DFT results

Cu3PdSbSe5 (space group No. 1) was studied in r2SCAN+rVV10, where its calculated density equals 6.07 g/cm3, its cohesive energy of the solid equals 3.48 eV atom⁻¹ and its electronic density of states at the Fermi level N(E_F) equals 0.532 per eV per atom.
CaTc(BO3)2 (space group R-3) was studied in DFT-r2SCAN, where its calculated density equals 3.96 g/cm3, its formation energy with respect to competing phases equals 15 meV per atom and its cohesive energy of the solid equals 6.32 eV atom⁻¹.